Calculated properties

BN in F-43m, #216, Li_B
functional: DD-RSH-CAM
minimum Li–N interatomic distance in charge state -2: 1.73 Å
magnitude of the Li displacement from its lattice site for defect charge -2: 0.00 Å